Simulation summary

VPuO5 [C2/c, no. 15] | HSE06 | computed Eg (direct): 2.44 eV